According to HSE06 hybrid DFT, H_O in α-PbO2 (#60) (sublattice concentration 1/16) has a calculated max. energy gap near EF of 1.016 eV and a calculated HOMO-LUMO gap of 0.000 eV. As measured, undoped PbO2 (β, P42/mnm) has an optical gap of 1.7 eV.